An O atom (bonded to 1 In, 1 Ga and 2 Zn; to 1 In, 1 Ga and 1 Zn without the defect; 3.44 Å from the defect) at an O vacancy (charge 0; the missing O was bonded to 3 In and 1 Zn; nearest metals Zn at 1.6 Å, In at 2.0 Å, In at 2.3 Å, In at 2.5 Å and Zn at 3.0 Å) in InGaZnO$_{4}$ with an amorphous structure was studied in r2SCAN meta-GGA (remark: not checked against measurements; a learned potential made the glass; with the core hole its sign may differ), where its initial-state O 1s core-level binding energy shift relative to the O average in the defect-free film equals -0.11 eV and its initial-state chemical shift of the O 1s XPS binding energy from the same atom's defect-free value equals -0.07 eV.